DFT results

Crystal & System & Theory & Remark & ¹⁷O quadrupolar coupling constant C_Q [MHz] & Electric field gradient asymmetry parameter \\
\hline
a-InGaZnO₄ (cooling rate 270 K/ps) & O atom (bonded to 2 Ga and 1 Zn at 1.82 to 1.99 Å), quenched, defect-free, sample ID 4 & r2SCAN & such values missed their lab check; a learned potential made the glass & 5.49 & 0.34 \\